According to PBEsol, Si substituting for Ga in zinc-blende GaP (F-43m) (12.5% Si) has a lattice constant a of 5.420 Å, a mean distance from the doped site to its 4 nearest neighbours of 2.302 Å and a change in volume per atom of -1.042 %.

At the PBE level, a Sn_In center in ordered Al₀.₇₅In₀.₂₅ (R-3m, #166) (under -1.5% of biaxial strain in the (111) plane, 1 in 9) shows a lattice constant a of 5.923 Å, a lattice constant c of 7.602 Å, a mean distance from the doped site to its 12 nearest neighbours of 3.022 Å and a change in volume per atom of 0.117 %.

According to r²SCAN, ferroferric oxide (Fe₃O₄) (I4₁/amd, #141) has a lattice constant a of 5.908 Å and a lattice constant c of 8.353 Å.

When GeSb2Te4 (R-3m) is measured, a = 4.25, c = 41 Å (trigonal). At the r²SCAN level, GST124 (GeSb₂Te₄) (R-3m, #166) shows a lattice constant a of 4.295 Å and a lattice constant c of 39.25 Å.

According to PBEsol, a Si_Ga center in ordered Ga₀.₂₅Al₀.₇₅N (P3m1, #156) (1 in 4) has a lattice constant a of 3.128 Å, a lattice constant c of 10.07 Å, a mean distance from the doped site to its 4 nearest neighbours of 1.773 Å and a change in volume per atom of -0.255 %.

At the PBE level, Sc₂InN₃ (P-3m1, #164) shows a lattice constant a of 3.249 Å and a lattice constant c of 7.856 Å.

At the PBEsol level, Ge₆Si (P1, #1) shows a lattice constant a of 3.999 Å, a lattice constant b of 6.912 Å and a lattice constant c of 11.96 Å.

Experiment gives CdCl2 (R-3m) a = 3.854 Å (CdCl2 type). According to PBE+D3(BJ), cadmium chloride (CdCl₂) (R-3m, #166) has a lattice constant a of 3.858 Å and a lattice constant c of 17.46 Å.

At the r²SCAN level, an Ag_Mo center in NbWMo (P3m1, #156) (25% Ag) shows a lattice constant a of 4.531 Å, a lattice constant c of 2.787 Å, a mean distance from the doped site to its 8 nearest neighbours of 2.815 Å and a change in volume per atom of 0.922 %.

In experiments on TaB (Cmcm), the density is 14.204 g/cm³ (X-ray density). At the PBE level, tantalum monoboride (TaB) (Fm-3m, #225) shows a lattice constant a of 4.600 Å, a density of 13.09 g/cm³, a mean distance to the nearest neighbour of 2.300 Å and a shortest distance between two atoms of 2.300 Å.

According to PBEsol, a Sb_Sn center in GeSiCSn (P3m1, #156) (1 in 9) has a lattice constant a of 3.720 Å, a lattice constant c of 6.161 Å, a mean distance from the doped site to its 3 nearest neighbours of 2.269 Å and a change in volume per atom of 0.608 %.

At the r²SCAN level, chromium niobate (CrNbO₄) (I-4m2, #119) shows a lattice constant a of 3.899 Å and a lattice constant c of 9.465 Å.

According to PBE, Mg₂C₂O₃S₃ (C2, #5) has a lattice constant a of 8.144 Å, a lattice constant b of 7.821 Å and a lattice constant c of 5.865 Å.

At the PBE+D3(BJ) level, ordered AlSe₀.₅S₀.₅ (P-6m2, #187) shows a lattice constant a of 3.638 Å and a lattice constant c of 16.02 Å.

In the lab, Al (Fm-3m) shows a = 4.05 Å. At the PBEsol level, aluminum (Al) shows a lattice constant a of 4.015 Å.

According to LDA, a B_Si center (site 1 of 2) in ordered Sn₀.₂₅Si₀.₇₅O₂ (Cmmm, #65) (1 in 6) has a lattice constant a of 6.013 Å, a lattice constant b of 6.173 Å, a lattice constant c of 5.721 Å, a mean distance from the doped site to its 6 nearest neighbours of 1.965 Å and a change in volume per atom of 1.629 %.